Computed values

Within HSE06 on r2SCAN geometries, ruthenium diffusing by the vacancy mechanism in TaC [Fm-3m, #225] (substitutional on the Ta site, paired with V_Ta) (remark: not checked against measurements; a hybrid on so coarse a k-mesh is unreliable in a metal; activation energies built on it missed their lab check) is found to have a migration barrier in all three dimensions of 5.06 eV.
the Rh2Si (102) surface [Pnma, #62] (outer planes as cut: Si/Si/Si/Rh at depths of 0.0/0.1/0.2/0.4 Å, axes: 5.5 × 3.9 × 7.4 Å) was studied in r2SCAN+rVV10//rev-vdW-DF2 (remark: not checked against measurements), where its γ_surf (at mid-range chemical potentials) equals 2.59 J/m2.
The reaction SiH4 → SiH3* + H* (dissociative adsorption) on clean Cu(111) (0.88 nm² supercell) was studied in transition-state theory on RPBE//r2SCAN+rVV10 (remark: r2SCAN+rVV10 missed its lab check on barriers), where its log10 of the reaction rate per free site in s⁻¹ from the gas at 1 Torr and 300 °C equals -1.0 and its log10 of the reaction rate per free site in s⁻¹ from the gas at 1 Torr and 400 °C equals -0.4.
Within ωB97M-V//r2SCAN+rVV10, the reaction Ni(SMe2)* + SMe2(g) → Ni(SMe2)2* at a top Ni atom (originally bonded to 5 Cl) on (10-14) facet of NiCl2 (1.44 nm² supercell) (remark: not checked against measurements) is found to have an energy of reaction for ligand uptake of -0.49 eV.
anatase TiO2 co-doped with 1 Ga and 1 Ta on Ti sites per 8 formula units (minimum-energy configuration among those examined, no residual stress, sp. gr. P-42m) was studied in r2SCAN+rVV10 (remark: not checked against measurements), where its Ga-site ECoN equals 5.9, its maximum displacement of gallium atoms from their ideal sites equals 0.00 Å, its average length of the bonds to tantalum equals 1.971 Å, its shortest Ta bond length equals 1.951 Å, its Ta-site ECoN equals 5.9 and its maximum displacement of tantalum atoms from their ideal sites equals 0.00 Å.
The band of the bend of OH bonded to Hf (one mode per cell) at the reacting site before the step O-H* + Hf(OMe)4 → O-Hf(OMe)3* + MeOH on hydroxylated monoclinic HfO2(-111) slab carrying 2.3 bridging and 2.3 terminal OH groups per square nanometer (1.3 nm² surface cell) was studied in r2SCAN+rVV10 (remark: such values missed their lab check in r2SCAN+rVV10), where its harmonic wavenumber equals 693 1/cm.
Within DFT (r2SCAN), ordered Sb-for-As substitution (1 per 4 As sites) in GaAs [F-43m, #216] (neutral Ga4As3Sb supercell, space group P-43m, uniaxial tension along [111], all other stress components relaxed) is found to have a true tensile stress at 15% strain of 11.7 GPa, a true tensile stress at 16.2% strain of 11.5 GPa and a true tensile stress at 17.5% strain of 11.1 GPa.
Within transition-state theory on HSE06-D3(BJ)//r2SCAN+rVV10 with a ωB97M-V cluster correction, the reaction H* + H* → H2(g) (recombinative desorption) at two bonded surface atoms (Si-H and Si-H) on H-covered Si(110) (1.25 nm² supercell) (remark: r2SCAN+rVV10 missed its lab check on barriers) is found to have a common logarithm of the reaction rate constant over the barrier (s⁻¹) at T = 400 °C of -8.8, a common logarithm of the reaction rate constant over the barrier (s⁻¹) at T = 600 °C of -3.6, a common logarithm of the reaction rate constant over the barrier (s⁻¹) at T = 800 °C of -0.4 and a common logarithm of the reaction rate constant over the barrier (s⁻¹) at T = 1000 °C of 1.8.
A Ga atom (neighbours O at 1.89, 1.90, 2.00 and 2.13 Å; H at 1.64 Å; nearest metal Zn at 2.87 Å; 1.64 Å from the defect) at interstitial H (charge -1; as H on metal; nearest metals Ga at 1.6 Å, Zn at 1.8 Å, Zn at 2.5 Å, Ga at 2.6 Å and Zn at 2.7 Å) in InGaZnO4 (amorphous, quench rate = 3 K/ps) was studied in HSE06 on r2SCAN geometries (remark: such values missed their lab check; a learned potential made the glass; usually not the lowest form at this charge), where its ⁷¹Ga C_Q equals -9.6 MHz and its EFG asymmetry parameter η equals 0.53.
Within optB88-vdW//rev-vdW-DF2, the reaction cyclo[C(CCH)CCHCHCH]* → cyclo[C(C)CCHCHCH]* + CH* on Ni/Si-terminated NiSi(111) (remark: not checked against measurements; the surface itself rearranges) is found to have an energy of reaction with all species adsorbed separately of 0.52 eV.
Within r2SCAN+SOC, ZrRe2 [P63/mmc] (r2SCAN structure) is found to have an areal ballistic conductance for transport normal to the (0001) plane of 0.556 ×10¹⁵ S/m², an areal ballistic conductance for transport normal to the (10-10) plane of 0.537 ×10¹⁵ S/m², an areal ballistic conductance for transport normal to the (11-20) plane of 0.551 ×10¹⁵ S/m² and an areal ballistic conductance for transport normal to the (10-11) plane of 0.557 ×10¹⁵ S/m².
the gas-phase ligand exchange Ni(CH2CHCH2)2 + Si2H6 → NiH(CH2CHCH2) + CH2CHCH2SiH2SiH3 was studied in PW6B95-D3(BJ)//ωB97X-D3(BJ) (remark: not checked against measurements; the saddle lies below the separated products), where its H(TS) − H(separated reactants) at 298 K on the singlet (S = 0) surface equals 66.3 kJ mol⁻¹.